First-principles data

At the optB86b-vdW on r2SCAN geometries level, a Mo dopant on a Si site (Mo_Si) in Si1 Ti1 (#62) (rich limits set by the pure elements or spontaneous vacancies, ignoring other compounds) (remark: not checked against measurements) shows a heat of solution of bulk molybdenum at the Ti-rich limit of 1.29 eV and a heat of solution of bulk molybdenum at the Si-rich limit of 2.83 eV.
According to RPBE on r2SCAN geometries, Nb on Al's site in CuAl2 (I4/mcm) (rich limits set by the pure elements or spontaneous vacancies, ignoring other compounds) (remark: not checked against measurements) has a heat of solution of bulk niobium at the Cu-rich limit of 0.02 eV and a heat of solution of bulk niobium at the Al-rich limit of 0.25 eV.
At the DFT-r2SCAN level, Cu on Ru's site in RuSi (Pm-3m) (remark: not checked against measurements) shows a dissolution energy of Cu with elemental bulk Cu and Ru as reference states of 2.66 eV.
At the r2SCAN on rescaled RPBE geometries level, P trapped at a vacancy in Ni (Fm-3m) (ferromagnetic, P next to 12 Ni, including the vacancy's formation, P taken from P2 gas) (remark: not checked against measurements; this functional tends to overestimate metals' moments) shows a solution energy E_sol excluding zero-point energy of -1.66 eV and an energy of solution E_sol corrected for zero-point vibrations using RPBE frequencies of -1.66 eV.